rVV10 gives yttrium gallium telluride (YGaTe₃) (Cmc2₁, No. 36) (remark: without LO-TO splitting) a highest zone-center phonon frequency of 206 cm⁻¹.
r2SCAN predicts that copper hafnium sulfide (Cu₂HfS₃) (P2₁/m, No. 11) has a hole mass (harmonic mean over directions) of 0.567 m_e.
PBEsol predicts that magnesium cadmium sulfide (MgCd₃S₄) (P-4m2, No. 115) (remark: doubtful: two programs disagree under PBEsol) has a lattice thermal conductivity along the c axis at 300 K of 6.990 W/(m K).
r2SCAN predicts that the Ag-Y compound Ag₅Y (P4/mmm, No. 123) has a volume of 19.5 Å³ per atom.
PBEsol predicts that chromium phosphide (CrP₂) (P-6m2, No. 187) (remark: without LO-TO splitting) has a highest zone-center phonon frequency of 538 cm⁻¹.
HISS gives the Mg-Y-Cu compound MgY₂Cu (P4/mmm, No. 123) a lowest optical phonon at the zone centre (negative if imaginary) of 98.67 cm⁻¹.
PBEsol gives strontium gallium aluminum sulfide (SrGaAlS₄) (P4/nbm, No. 125) (remark: without LO-TO splitting) a highest zone-center phonon frequency of 479 cm⁻¹.
PBEsol gives magnesium cadmium zinc selenide (Mg₂CdZn₂Se₅) (R3m, No. 160) (+1.5% biaxial strain in the (0001) plane) a computed band gap of 1.10 eV.
rVV10 gives AgCu2AlO4 (I-42m) (remark: doubtful: it includes the strain energy of another functional's geometry) a formation energy of -1.27 eV per atom.
PBEsol+DMFT gives nickel tin fluoride (NiSnF₆) (R-3, No. 148) a largest lasting moment of a d shell in the paramagnet of 1.928 μB and a largest instantaneous moment of a d shell of 1.946 μB.
PBEsol gives FrLuTe2 (P63/mmc) a static dielectric constant of 13.8.
rev-vdW-DF2 gives As₄Se₃ (R-3m, No. 166) (-0.75% uniaxial strain along [1-100]) an energy relative to the unstrained cell of 0.251 meV/atom and a uniaxial stress, positive in tension of -0.518 GPa.